| compound | symmetry | method | result |
|---|---|---|---|
| Ba3Sr4O7 | Immm | r²SCAN | bulk modulus K 82 GPa |
| TaZr$_3$N$_2$ | Cmcm | r²SCAN, from the optical spectrum | free-carrier plasma energy 4.15 eV |
| SnCs$_2$Se$_3$ | C2/m | strained cells' stresses (r²SCAN+rVV10) | AMSET input longitudinal modulus 21 GPa |
| Rh$_5$ThP$_2$ | Immm | r²SCAN | volume per atom 16 Å³ per atom |